First-principles data

At the PET-MAD-S 1.6 (machine-learned potential) level, TlCdCsP2 (C2/m) shows a G_H of 7.05 GPa, an isotropic Young's modulus in the Voigt–Reuss–Hill (VRH) scheme of 19.06 GPa, a polycrystalline Poisson's ratio ν (Hill average) of 0.353, a longitudinal acoustic velocity (polycrystalline average) of 2.417 km s⁻¹, a transverse sound velocity v_t of the polycrystalline aggregate of 1.153 km s⁻¹ and an elastic-constant Debye temperature T_D of 121.5 K.